DFT results

Calculations on a neutral V_S center in NaSr3CdAsS3 in R3m (S-rich) with DFT-r2SCAN yield a defect formation enthalpy ΔHf of 4.37 eV.
Calculations on Ag4Mg14InSbTe20 in I-4 with r²SCAN+rVV10 yield a bulk modulus B0 of 39 GPa.
With DFT-r2SCAN, we obtain for Mo2Zn in P21/m a bulk modulus B0 of 198 GPa.
With DFT-r2SCAN, we obtain for the (10-17) surface of MgTaN2 in R-3m a workfunction of 3.20 eV.
With DFT-r2SCAN, we obtain for InGaN2(120) in Pmc21 a γ_surf of 1.64 J/m^2.
Calculations on PdTe3(0001) in R-3m (sites: 1) with RPA, on RPBE's structures yield a RPA adsorption energy of O of 1.90 eV, a RPA adsorption energy of OH of 1.09 eV and an E_ads(O) − E_ads(OH) (RPA) of 0.82 eV.
With DFT-r2SCAN, we obtain for the (10-10) surface of Ta4CN3 in P-6m2 a γ_surf of 2.79 J/m^2.
Calculations on Re3MnIr4 in Pmm2 with DFT-r2SCAN yield a magnetization M of 0.00 Bohr magnetons per atom.